Computed values

Ba2SrWO6 [R-3], K on Ba's site by HSE06 hybrid DFT => transition level above valence band (+1/-1) 1.10 eV, transition level below conduction band (+1/-1) 3.34 eV
AuAg₃S₂ [R32, rhombohedral], (02-21) face, terminated by S over Ag, from the bulk band edges by HSE06 hybrid DFT => electron affinity 4.13 eV
YPdGa2 [Cmcm], (110) surface, ending in Y over Pd by r2SCAN meta-GGA => outer atoms move out from slab middle (Y) -0.23 Å
ordered Sc₀.₂₅Al₀.₇₅N [Cm, monoclinic], carbon substituting for nitrogen, site 2a at 0.3 0 0.29, in the growth that favours it most by r2SCAN with HSE06 band edges => formation energy with Fermi level at valence band top (charge +3) -0.74 eV, formation energy with Fermi level at valence band top (charge +2) 0.34 eV, formation energy with Fermi level at valence band top (charge +1) 0.79 eV, formation energy with Fermi level at valence band top (charge 0) 1.77 eV, formation energy with Fermi level at valence band top (charge -1) 3.56 eV
AgNiSbS3 [P212121], Ni on Sb's site by r2SCAN with HSE06 band edges => unpaired electrons (charge 0) 1, unpaired electrons (charge -1) 0.00
D022 Al₃Ti [I4/mmm, tetragonal], single arsenic impurity atom by r2SCAN meta-GGA (remark: it replaces Al; with a chemical potential of -0.31 eV for the replaced atom) => heat of solution from its element -0.50 eV
A-type La₂O₃, yttrium substituting for lanthanum paired with yttrium substituting for lanthanum by r2SCAN meta-GGA => binding energy (positive if they attract) (Y_La(0) + Y_La(0) → Y_La–Y_La(0)) 0.03 eV
rutile TiO₂, interstitial chlorine (Clᵢ) diffusion, q = +1 by r2SCAN meta-GGA (remark: this method missed its lab check) => migration barrier (along [0 0 1]) 1.00 eV
Si-I, tin on a lattice site paired with a fluorine interstitial defect by HSE06 hybrid DFT => binding energy (positive if they attract) (Sn_Si(0) + F_i(+1) → Sn_Si–F_i(+1)) -0.12 eV, binding energy (positive if they attract) (Sn_Si(0) + F_i(-1) → Sn_Si–F_i(-1)) 0.08 eV
SnCdCu₂Se₂S₂ [C2, monoclinic], vacant selenium site, in the growth that favours it most by r2SCAN with HSE06 band edges (remark: further charges may be stable) => formation energy with Fermi level at valence band top (charge 0) 1.07 eV
CuLaOSe [P4/nmm, tetragonal], zirconium substituting for lanthanum by r2SCAN with HSE06 band edges (remark: further charges may be stable) => zero phonon line (hole capture at charge 0) 1.83 eV, relaxation energy (hole capture at charge 0) 0.41 eV, mean phonon energy (hole capture at charge 0) 56 meV, lower bound on the Huang Rhys factor (hole capture at charge 0) 7.4, classical barrier to nonradiative capture (hole capture at charge 0) 1.22 eV, emission peak if radiative (hole capture at charge 0) 1.42 eV
HT-clinoenstatite MgSiO₃, magnesium-on-silicon antisite, in the growth that favours it most by r2SCAN with HSE06 band edges => formation energy with Fermi level in mid gap 3.02 eV